1. SrV2P4O14 (P-1): DFT (PBEsol) a-axis lattice constant 4.813 Å, unit-cell parameter b 7.117 Å, lattice parameter c 7.831 Å
2. HfTa3C4 (I4/mmm, #139): r2SCAN meta-GGA a-axis lattice constant 4.500 Å, lattice parameter c 9.000 Å